optB88-vdW//rev-vdW-DF2 run on TiCl3 adsorbed on N/Ti-terminated TiN(100) (remark: the same calculation in rev-vdW-DF2 missed its lab check on binding energies) finished: harmonic-oscillator adsorption free energy at 10 Pa, 200 °C = -1.99 eV, harmonic-oscillator adsorption free energy at 10 Pa, 300 °C = -1.71 eV, harmonic-oscillator adsorption free energy at 10 Pa, 400 °C = -1.43 eV
RPBE//rev-vdW-DF2 run on Ru(tmm)(CO)3 adsorbed on Ru(10-15), tmm: trimethylenemethane (remark: the same calculation in rev-vdW-DF2 missed its lab check on binding energies) finished: harmonic-oscillator adsorption free energy at 10 Pa, 200 °C = -0.85 eV, harmonic-oscillator adsorption free energy at 10 Pa, 300 °C = -0.55 eV, harmonic-oscillator adsorption free energy at 10 Pa, 400 °C = -0.26 eV
rev-vdW-DF2 run on SiF2(ads) on NiSi2(111) with Si termination (remark: this method missed its lab check on binding energies) finished: harmonic-oscillator adsorption free energy at 10 Pa, 200 °C = -0.14 eV, harmonic-oscillator adsorption free energy at 10 Pa, 300 °C = 0.11 eV, harmonic-oscillator adsorption free energy at 10 Pa, 400 °C = 0.36 eV
r2SCAN+rVV10//rev-vdW-DF2 run on CH2CHOH on W(110) (remark: the same calculation in rev-vdW-DF2 missed its lab check on binding energies) finished: harmonic-oscillator adsorption free energy at 10 Pa, 200 °C = -1.02 eV, harmonic-oscillator adsorption free energy at 10 Pa, 300 °C = -0.74 eV, harmonic-oscillator adsorption free energy at 10 Pa, 400 °C = -0.46 eV
RPBE//rev-vdW-DF2 run on HN(CH3)2 on Mo(321) (remark: the same calculation in rev-vdW-DF2 missed its lab check on binding energies) finished: harmonic-oscillator adsorption free energy at 10 Pa, 200 °C = 0.55 eV, harmonic-oscillator adsorption free energy at 10 Pa, 300 °C = 0.79 eV, harmonic-oscillator adsorption free energy at 10 Pa, 400 °C = 1.03 eV
RPBE//rev-vdW-DF2 run on CH3NH2 on Ni(111) (remark: the same calculation in rev-vdW-DF2 missed its lab check on binding energies) finished: harmonic-oscillator adsorption free energy at 10 Pa, 200 °C = 0.79 eV, harmonic-oscillator adsorption free energy at 10 Pa, 300 °C = 1.04 eV, harmonic-oscillator adsorption free energy at 10 Pa, 400 °C = 1.28 eV
rev-vdW-DF2 run on MoOI4 adsorbed on Si-terminated t-MoSi2(112) (remark: this method missed its lab check on binding energies; the surface itself rearranges; some starts fell apart, so it may be short-lived) finished: harmonic-oscillator adsorption free energy at 10 Pa, 200 °C = -2.63 eV, harmonic-oscillator adsorption free energy at 10 Pa, 300 °C = -2.33 eV, harmonic-oscillator adsorption free energy at 10 Pa, 400 °C = -2.04 eV
r2SCAN+rVV10//rev-vdW-DF2 run on Ti(N(CH3)2)2Cl2 adsorbed on Al-terminated Al3Ti(110) (remark: the same calculation in rev-vdW-DF2 missed its lab check on binding energies) finished: harmonic-oscillator adsorption free energy at 10 Pa, 200 °C = -0.53 eV, harmonic-oscillator adsorption free energy at 10 Pa, 300 °C = -0.18 eV, harmonic-oscillator adsorption free energy at 10 Pa, 400 °C = 0.18 eV
optB88-vdW//rev-vdW-DF2 run on C(CH3)CH2CH2CH2CH ring adsorbed on Pt(111) (remark: the same calculation in rev-vdW-DF2 missed its lab check on binding energies) finished: harmonic-oscillator adsorption free energy at 10 Pa, 200 °C = -0.20 eV, harmonic-oscillator adsorption free energy at 10 Pa, 300 °C = 0.09 eV, harmonic-oscillator adsorption free energy at 10 Pa, 400 °C = 0.38 eV
optB88-vdW//rev-vdW-DF2 run on CH3F on Co(0001) (remark: the same calculation in rev-vdW-DF2 missed its lab check on binding energies) finished: harmonic-oscillator adsorption free energy at 10 Pa, 200 °C = 0.72 eV, harmonic-oscillator adsorption free energy at 10 Pa, 300 °C = 0.91 eV, harmonic-oscillator adsorption free energy at 10 Pa, 400 °C = 1.10 eV
rev-vdW-DF2 run on SiCl3I on CsCl-type RuSi(110) terminated by both Ru and Si (remark: this method missed its lab check on binding energies) finished: harmonic-oscillator adsorption free energy at 10 Pa, 200 °C = 0.54 eV, harmonic-oscillator adsorption free energy at 10 Pa, 300 °C = 0.80 eV, harmonic-oscillator adsorption free energy at 10 Pa, 400 °C = 1.05 eV
rev-vdW-DF2 run on WOCl2 adsorbed on Si-terminated t-WSi2(112) (remark: this method missed its lab check on binding energies; some starts fell apart, so it may be short-lived) finished: harmonic-oscillator adsorption free energy at 10 Pa, 200 °C = -2.60 eV, harmonic-oscillator adsorption free energy at 10 Pa, 300 °C = -2.29 eV, harmonic-oscillator adsorption free energy at 10 Pa, 400 °C = -2.00 eV
r2SCAN+rVV10//rev-vdW-DF2 run on SiCl3F adsorbed on Ni-terminated δ-Ni2Si(100) (axes b < a < c) (remark: the same calculation in rev-vdW-DF2 missed its lab check on binding energies) finished: harmonic-oscillator adsorption free energy at 10 Pa, 200 °C = 0.19 eV, harmonic-oscillator adsorption free energy at 10 Pa, 300 °C = 0.44 eV, harmonic-oscillator adsorption free energy at 10 Pa, 400 °C = 0.69 eV
rev-vdW-DF2 run on Al(CH3)3 adsorbed on Al/Ir-terminated IrAl(110) (remark: this method missed its lab check on binding energies; a bond is so stretched that an adsorbate may be little more than its pieces; some starts fell apart, so it may be short-lived) finished: harmonic-oscillator adsorption free energy at 10 Pa, 200 °C = -0.47 eV, harmonic-oscillator adsorption free energy at 10 Pa, 300 °C = -0.20 eV, harmonic-oscillator adsorption free energy at 10 Pa, 400 °C = 0.06 eV
RPBE//rev-vdW-DF2 run on CO(ads) on TaSi2(10-12) with Si termination (remark: the same calculation in rev-vdW-DF2 missed its lab check on binding energies) finished: harmonic-oscillator adsorption free energy at 10 Pa, 200 °C = 0.11 eV, harmonic-oscillator adsorption free energy at 10 Pa, 300 °C = 0.34 eV, harmonic-oscillator adsorption free energy at 10 Pa, 400 °C = 0.57 eV
RPBE//rev-vdW-DF2 run on Al(CH3)2F(ads) on Al3Ta(110) with Al termination (remark: the same calculation in rev-vdW-DF2 missed its lab check on binding energies) finished: harmonic-oscillator adsorption free energy at 10 Pa, 200 °C = 0.65 eV, harmonic-oscillator adsorption free energy at 10 Pa, 300 °C = 0.94 eV, harmonic-oscillator adsorption free energy at 10 Pa, 400 °C = 1.22 eV
optB88-vdW//rev-vdW-DF2 run on SiHCl3 surface species on C54-TiSi2(131) with Si and Ti in the outermost layer (axis lengths a < b < c) (remark: the same calculation in rev-vdW-DF2 missed its lab check on binding energies) finished: harmonic-oscillator adsorption free energy at 10 Pa, 200 °C = 0.20 eV, harmonic-oscillator adsorption free energy at 10 Pa, 300 °C = 0.44 eV, harmonic-oscillator adsorption free energy at 10 Pa, 400 °C = 0.68 eV
RPBE//rev-vdW-DF2 run on iPr-dad adsorbed on Al/Co-terminated CoAl(110), iPr-dad: 1,4-diisopropyl-1,4-diazabutadiene (remark: the same calculation in rev-vdW-DF2 missed its lab check on binding energies) finished: harmonic-oscillator adsorption free energy at 10 Pa, 200 °C = 0.63 eV, harmonic-oscillator adsorption free energy at 10 Pa, 300 °C = 0.96 eV, harmonic-oscillator adsorption free energy at 10 Pa, 400 °C = 1.28 eV
rev-vdW-DF2 run on CH3Cl adsorbed on Al-terminated γ-TiAl(110) (remark: this method missed its lab check on binding energies) finished: harmonic-oscillator adsorption free energy at 10 Pa, 200 °C = 0.69 eV, harmonic-oscillator adsorption free energy at 10 Pa, 300 °C = 0.89 eV, harmonic-oscillator adsorption free energy at 10 Pa, 400 °C = 1.09 eV
optB88-vdW//rev-vdW-DF2 run on HfCl4 on Si-terminated HfSi(210) (b < c < a setting) (remark: the same calculation in rev-vdW-DF2 missed its lab check on binding energies) finished: harmonic-oscillator adsorption free energy at 10 Pa, 200 °C = -1.32 eV, harmonic-oscillator adsorption free energy at 10 Pa, 300 °C = -1.05 eV, harmonic-oscillator adsorption free energy at 10 Pa, 400 °C = -0.78 eV
rev-vdW-DF2 run on HN(CH3)2 adsorbed on CoSi2(110) exposing both Co and Si atoms (remark: this method missed its lab check on binding energies) finished: harmonic-oscillator adsorption free energy at 10 Pa, 200 °C = 0.09 eV, harmonic-oscillator adsorption free energy at 10 Pa, 300 °C = 0.35 eV, harmonic-oscillator adsorption free energy at 10 Pa, 400 °C = 0.61 eV
r2SCAN+rVV10//rev-vdW-DF2 run on RhH(PF3)4 adsorbed on RhAl(110) exposing both Al and Rh atoms (remark: the same calculation in rev-vdW-DF2 missed its lab check on binding energies) finished: harmonic-oscillator adsorption free energy at 10 Pa, 200 °C = 0.66 eV, harmonic-oscillator adsorption free energy at 10 Pa, 300 °C = 0.93 eV, harmonic-oscillator adsorption free energy at 10 Pa, 400 °C = 1.21 eV
rev-vdW-DF2 run on SiF4 on the silicon-terminated PtSi(011) surface, Miller index referred to axes b < a < c (remark: this method missed its lab check on binding energies) finished: harmonic-oscillator adsorption free energy at 10 Pa, 200 °C = 0.86 eV, harmonic-oscillator adsorption free energy at 10 Pa, 300 °C = 1.07 eV, harmonic-oscillator adsorption free energy at 10 Pa, 400 °C = 1.27 eV
r2SCAN+rVV10//rev-vdW-DF2 run on Al3Sc(111) slab with Al/Sc termination carrying adsorbed Al(CH3CH(CH2)CH3)Br2 (remark: the same calculation in rev-vdW-DF2 missed its lab check on binding energies) finished: harmonic-oscillator adsorption free energy at 10 Pa, 200 °C = -0.78 eV, harmonic-oscillator adsorption free energy at 10 Pa, 300 °C = -0.50 eV, harmonic-oscillator adsorption free energy at 10 Pa, 400 °C = -0.22 eV
r2SCAN+rVV10//rev-vdW-DF2 run on SiH3Cl on Cu(111) (remark: the same calculation in rev-vdW-DF2 missed its lab check on binding energies) finished: harmonic-oscillator adsorption free energy at 10 Pa, 200 °C = 0.34 eV, harmonic-oscillator adsorption free energy at 10 Pa, 300 °C = 0.58 eV, harmonic-oscillator adsorption free energy at 10 Pa, 400 °C = 0.82 eV
optB88-vdW//rev-vdW-DF2 run on H2 adsorbed on Ni/Si-terminated NiSi(111) (remark: the same calculation in rev-vdW-DF2 missed its lab check on binding energies) finished: harmonic-oscillator adsorption free energy at 10 Pa, 200 °C = 0.56 eV, harmonic-oscillator adsorption free energy at 10 Pa, 300 °C = 0.69 eV, harmonic-oscillator adsorption free energy at 10 Pa, 400 °C = 0.81 eV
r2SCAN+rVV10//rev-vdW-DF2 run on CH3NCCH2 adsorbed on Sc/Si-terminated ScSi(010) (axes c < a < b) (remark: the same calculation in rev-vdW-DF2 missed its lab check on binding energies) finished: harmonic-oscillator adsorption free energy at 10 Pa, 200 °C = -1.53 eV, harmonic-oscillator adsorption free energy at 10 Pa, 300 °C = -1.24 eV, harmonic-oscillator adsorption free energy at 10 Pa, 400 °C = -0.96 eV
rev-vdW-DF2 run on HMe-amd adsorbed on Al-terminated RuAl(100), HMe-amd: N,N'-dimethylacetamidine (remark: this method missed its lab check on binding energies) finished: harmonic-oscillator adsorption free energy at 10 Pa, 200 °C = -0.41 eV, harmonic-oscillator adsorption free energy at 10 Pa, 300 °C = -0.09 eV, harmonic-oscillator adsorption free energy at 10 Pa, 400 °C = 0.23 eV
RPBE//rev-vdW-DF2 run on AlH3(N(CH3)3)* on Ir(111) (remark: the same calculation in rev-vdW-DF2 missed its lab check on binding energies) finished: harmonic-oscillator adsorption free energy at 10 Pa, 200 °C = -1.98 eV, harmonic-oscillator adsorption free energy at 10 Pa, 300 °C = -1.71 eV, harmonic-oscillator adsorption free energy at 10 Pa, 400 °C = -1.45 eV
optB88-vdW//rev-vdW-DF2 run on HCN on Si-terminated RhSi(011) in the MnP structure, indexed with b < a < c (remark: the same calculation in rev-vdW-DF2 missed its lab check on binding energies) finished: harmonic-oscillator adsorption free energy at 10 Pa, 200 °C = 0.23 eV, harmonic-oscillator adsorption free energy at 10 Pa, 300 °C = 0.48 eV, harmonic-oscillator adsorption free energy at 10 Pa, 400 °C = 0.73 eV
rev-vdW-DF2 run on CH3CH(CH3)CH3* on the N-terminated ε-TaN(10-11) surface (remark: this method missed its lab check on binding energies) finished: harmonic-oscillator adsorption free energy at 10 Pa, 200 °C = 0.48 eV, harmonic-oscillator adsorption free energy at 10 Pa, 300 °C = 0.72 eV, harmonic-oscillator adsorption free energy at 10 Pa, 400 °C = 0.95 eV
optB88-vdW//rev-vdW-DF2 run on SiI3CH2CHCH2 on the silicon-terminated IrSi(011) surface, Miller index referred to axes b < a < c (remark: the same calculation in rev-vdW-DF2 missed its lab check on binding energies) finished: harmonic-oscillator adsorption free energy at 10 Pa, 200 °C = 0.12 eV, harmonic-oscillator adsorption free energy at 10 Pa, 300 °C = 0.45 eV, harmonic-oscillator adsorption free energy at 10 Pa, 400 °C = 0.78 eV